Computed values

zinc-blende SiC, iron at the silicon position, 3C polytype, charge -1, spin 5/2, about Td symmetry, nucleus: C with 4 Si at 1.88 to 1.89 Å, 3.61 Å from the atom with the most spin, mean of 12 alike by hybrid DFT (HSE06) → principal ¹³C hyperfine value (smallest in size) 0.41 MHz, principal ¹³C hyperfine value (middle in size) -0.52 MHz, principal ¹³C hyperfine value (largest in size) -0.61 MHz, core-polarization part of the isotropic ¹³C hyperfine coupling -0.06 MHz